## TlAlF4 (No. 15)
r2SCAN meta-GGA results
theoretical least direct gap: 4.96 eV
theoretical band gap with spin-orbit coupling: 4.67 eV

## Rb2S2 (No. 189), hole transport
HSE06 with spin–orbit coupling results
Seebeck coefficient at 900 K (doping 1e+18 per cm³): 851 μV/K
Seebeck coefficient at 900 K (doping 1e+19 per cm³): 653 μV/K
Seebeck coefficient at 900 K (doping 1e+20 per cm³): 455 μV/K
Seebeck coefficient at 900 K (doping 1e+21 per cm³): 257 μV/K

## Ca2ZrTiGe2O10 (No. 2)
r2SCAN meta-GGA results
percent change of axes for 1 percent of volume (a): 0.42
percent change of axes for 1 percent of volume (b): 0.19
percent change of axes for 1 percent of volume (c): 0.37

## Ca2MoN3 (P-1)
r2SCAN meta-GGA results
highest phonon frequency: 917 cm-1
highest longitudinal phonon frequency at gamma: 916 cm-1
mean phonon frequency: 338 cm-1
Debye temperature of the mean phonon frequency: 649 K
widest phonon gap: 111 cm-1
zero point energy: 62.9 meV/atom